Simulation summary

harmonic transition-state theory on RPBE//rev-vdW-DF2 run on scission of surface-bound CHCHCCHC into surface-bound CHCHCCH and a carbon adatom on Rh(100) finished: log10(kf/s⁻¹) at 200 °C = 2.8, log10(kf/s⁻¹) at 300 °C = 4.6, log10(kf/s⁻¹) at 400 °C = 5.9, log10 of the reverse rate constant in s⁻¹ at 300 °C, per site at unit coverages = -3.2